Calculated properties

1. bare Mo(110), surface Mo atom (bonded to 10 Mo, and to F of the adsorbate; 0.2 Å above the adsorbate-free surface's top heavy atom; one of 3 alike) beside intact adsorbed TiF4, coverage 0.89 per nm²: RPBE ΔSCF on r²SCAN+rVV10 geometries (remark: its lab check passed, but had no case like this) Mo 3d5/2 core-level binding energy (CLBE, Fermi-level reference, aligned to one measured peak) 227.99 eV, XPS chemical shift of Mo 3d5/2 from the substrate component 0.10 eV